- α-phase AlF₃(112̄0), reaction Al(CH3)3* → Al vacancy + Al(CH3)3(g) at a top Al atom (originally bonded to 5 F), 1.39 nm² slab cell: HSE06-D3(BJ)//r2SCAN+rVV10 (remark: not checked against measurements; a state may be metastable; includes a rearrangement of the surface) etch product desorption energy 1.99 eV
- fluorine-terminated m-HfO₂(1̄11) with a F surface density of 18.3 nm⁻², reaction Hf(Me2amd)* + 3 F* → Hf vacancy + HfF3(Me2amd)(g) (Me2amd = N,N'-dimethylacetamidinate) at a top Hf atom (originally bonded to already come out onto the surface, 6.3 Å from its site, and has 6 F), surface: rebuilt, cell area: 1.31 nm²: ωB97M-V//r2SCAN+rVV10 (remark: not checked against measurements; the surface has many rebuilt forms, and lower ones may exist; the surface is metastable, as it has a lower form) etch product desorption energy 3.11 eV
- clean a-Al₂O₃, reaction Al(acnac)3* + 3 H* (on O) → Al vacancy holding 3 H + Al(acnac)3(g) (acnac = 4-iminopent-2-en-2-olate) at a top Al atom (originally bonded to 3 O), 1.11 nm² slab cell: ωB97M-V//r2SCAN+rVV10 (remark: not checked against measurements; a state may be metastable; crowded by its periodic images; one patch of a glass that a learned potential made) etch product desorption energy 3.09 eV